Simulation summary

Within PBEsol, a (112̄0)-oriented ZrAuCu surface (space group P6̄m2, #187) (13.4 Å film) is found to have a surface energy of 2.1 J/m².

Within r²SCAN+D3(BJ)+SOC, a 2D sheet of Pt₂S₃Se (space group Cm, #8) (2 layers) (remark: doubtful) is found to have an electron affinity of 5.1 eV.

Within PBEsol+DMFT, NbMoCo₈Al₂ (space group P3m1, #156) is found to have a largest lasting moment of a d shell in the paramagnet of 0.528 μB and a largest instantaneous moment of a d shell of 1.822 μB.

Within PBEsol, a (110)-oriented Pt₄Pd₅Zn surface (space group Pmmm, #47) (9.0 Å film) is found to have a work function of 5.5 eV.

A 2D sheet of VSn₂Se₆ (space group P3̄1m, #162) (1 layer) was studied in r²SCAN+D3(BJ), where its work function equals 6.0 eV.

A neutral Zr vacancy in CaZrFe4Si4 (space group P4/mmm) (40-atom cell, from the pure elements) was studied in HSE06 (remark: doubtful: it includes the strain energy of another functional's geometry), where its formation energy equals 4.9 eV.

Within PBEsol+DMFT, a neutral molybdenum-on-hafnium antisite defect in HfMoFe₄ (space group F4̄3m, #216) (24-atom cell) is found to have a largest lasting moment of a d shell in the paramagnet of 0.924 μB and a largest instantaneous moment of a d shell of 1.999 μB.

Within HSE06, a neutral antimony vacancy in GaAlNSb (space group Cc, #9) (40-atom cell) is found to have a calculated widest gap near the Fermi level of 0.526 eV, a calculated gap between filled and empty levels of 0.526 eV, a net spin moment of the cell of 1 μB and a largest spin moment on one atom of 0.099 μB.

Within MACE-MPA-0 (machine-learned potential), a neutral arsenic vacancy (site 4 of 4) in As₈Te₃ (space group C2/m, #12) (33-atom cell, Te-rich) (remark: doubtful: it includes the strain energy of another functional's geometry) is found to have a formation energy of 1.0 eV.

Substitutional tungsten on the molybdenum site in MoRu₅ (space group P6̄m2, #187) (16.7% W) was studied in PBEsol, where its density of states within about 0.4 eV of the Fermi level equals 0.900 states/eV per atom.

A neutral silver-on-zirconium antisite defect (site 2 of 5) in Zr₁₂AgAl₃ (space group P4/mmm, #123) (32-atom cell, from the pure elements) was studied in PBEsol, where its formation energy equals 0.4 eV.

Within PBEsol, substitutional indium on the tin site in Cu₂ZnSnSSe₃ (space group P1, #1) (1 in 4) is found to have a calculated gap between filled and empty levels of 0.000 eV.